First-principles data

At the DFT-HSE06 level, the (11-20) surface of HgIn4P4S (R3m, #160) (6.2 Å thick film) shows a surface energy of 0.62 J/m2.